Simulation summary

Rb2K5BH4 [I-4m2] | r2SCAN meta-GGA | electron-phonon resistivity at 300 K: 13 μΩ cm
RbScO2 [R-3m] | HSE06 hybrid DFT | computed Eg (direct): 5.32 eV
LaCuAl3 [I4mm] | phonons alone in PBEsol, at 300 K | electron mean free path at 300 K: 16.6 nm
NiAs-type ScTe | isotropic Eliashberg theory in PBEsol | superconducting transition temperature from isotropic Eliashberg theory: 0.1 K
BaCu2S2 [P-3m1] | r2SCAN, quasi-harmonic to first order | r²SCAN orientation-averaged coefficient of linear thermal expansion at 300 K: 25.3 ppm/°C | thermodynamic Gruneisen parameter γth at T = 300 K from the r2SCAN meta-GGA: 2.62 | thermal pressure coefficient αK_T at 300 K calculated with r²SCAN: 5.10 MPa/K
KOsInH6 [F-43m] | r2SCAN meta-GGA | E_f: 0.0 eV per atom
WTeBr4 [I4] | r2SCAN+D4 | average volume per atom: 34 Å³ per atom
Li2MgGeS4 [I-4], gap: own, wavelength: 589, thickness: 500 | r2SCAN with independent particles and r2SCAN's gap, where absorption reaches 1 per μm (remark: by direct transitions alone, 0.24 eV above the indirect gap) | threshold energy hν for an absorption coefficient of 1 per micron: 3.62 eV
Lu2TaReN6 [Pc] | r2SCAN+rVV10 (remark: without LO-TO splitting) | highest-frequency Γ mode without LO–TO splitting: 945 cm-1
ZrSb [Cmcm] | r2SCAN, from the Fermi surface | mean plasma energy ħω_p: 1.98 eV
Zr3Tc2Ge3 [Cmcm] | r2SCAN, from the Fermi surface | mean plasma energy ħω_p: 1.81 eV
Re2RuB [Cmcm] | r2SCAN meta-GGA | total magnetic moment per atom: 0.0 μB/atom